According to r2SCAN+U, W2ZnCuO8 in P1 has a d_NN(W–O) of 1.77 Å, a d_NN(Cu–O) of 1.97 Å and a d_NN(Zn–O) of 2.02 Å.
According to r²SCAN, Mg4SrSi3 in P4/mmm has a d_NN(Si–Si) of 2.42 Å, a d_NN(Mg–Si) of 2.73 Å and a d_NN(Sr–Si) of 3.41 Å.
At the r2SCAN+U level, Cu3YPb2Ba2O8 in P2221 shows a d_NN(Cu–O) of 1.86 Å, a d_NN(Pb–O) of 2.18 Å, a d_NN(Y–O) of 2.40 Å and a d_NN(Ba–O) of 2.76 Å.
At the r²SCAN level, Y6Ni2Au in Immm shows a d_NN(Ni–Ni) of 2.29 Å, a d_NN(Y–Ni) of 2.74 Å and a d_NN(Y–Au) of 2.99 Å.
According to r²SCAN, Zn2Pd2LaBa in P-3m1 has a d_NN(Pd–Zn) of 2.60 Å, a d_NN(La–Pd) of 3.14 Å and a d_NN(Ba–Zn) of 3.49 Å.
According to r2SCAN+rVV10, C9H12Cu2N8O3 in P-1 has a d_NN(N–H) of 1.02 Å, a d_NN(C–H) of 1.09 Å, a d_NN(C–N) of 1.17 Å, a d_NN(C–O) of 1.26 Å and a d_NN(Cu–O) of 1.89 Å.
At the r²SCAN level, Cd4LiF10 in C2/m shows a d_NN(F–F) of 1.93 Å, a d_NN(Li–F) of 1.96 Å and a d_NN(Cd–F) of 2.33 Å.
According to r²SCAN, Ca7Si3N2 in P2/m has a d_NN(Ca–N) of 2.25 Å, a d_NN(Si–Si) of 2.44 Å and a d_NN(Ca–Si) of 3.11 Å.
At the r2SCAN+rVV10 level, Li2LaNpTe4 in P2/m shows a d_NN(Li–Te) of 3.06 Å, a d_NN(Np–Te) of 3.16 Å and a d_NN(La–Te) of 3.20 Å.
At the r²SCAN level, Ga5CoGd in P4/mmm shows a d_NN(Co–Ga) of 2.45 Å and a d_NN(Gd–Ga) of 2.97 Å.
At the r²SCAN level, ordered Ta0.8Nb0.2 in I4/m shows a d_NN(Ta–Nb) of 2.84 Å.
At the r2SCAN+rVV10 level, BiY4Te3 in Cmmm shows a d_NN(Y–Te) of 3.08 Å and a d_NN(Y–Bi) of 3.09 Å.